Simulation summary

Calculations on the etch step (*Si)(*SiH)2SiH + HF(g) + HF(g) → (*Si)(*SiH)2SiF + HF(g) + H2(g) (HF replacing H, with a second HF as the proton's relay) on Si(110), with one H on each top Si atom (1.25 nm² cell) with transition-state theory on HSE06-D3(BJ)//r2SCAN+rVV10 with a CCSD(T) cluster correction (remark: r2SCAN+rVV10 missed its lab check on barriers) yield a log10 of the rate constant of crossing the barrier in s⁻¹ (from the adsorbed state, 25 °C) of -16.0, a log10 of the rate constant of crossing the barrier in s⁻¹ (from the adsorbed state, 250 °C) of -4.4 and a log10 of the rate constant of crossing the barrier in s⁻¹ (from the adsorbed state, 600 °C) of 1.7.